DFT results

α-quartz SiO2 (space group P3221), vacancy of O, charge -1, spin 1/2, about C1 symmetry, nucleus: O with 2 Si at 1.60 to 1.70 Å, 3.8 Å from the atom with the most spin by DFT-HSE06 (remark: a lower, rearranged state exists) → principal component of A(¹⁷O) with the smallest absolute value -51.7 MHz, intermediate-magnitude principal value of the ¹⁷O hyperfine tensor -53.3 MHz, ¹⁷O principal hyperfine coupling constant (largest in magnitude) -89.1 MHz, core contribution to the ¹⁷O Fermi contact term 8.67 MHz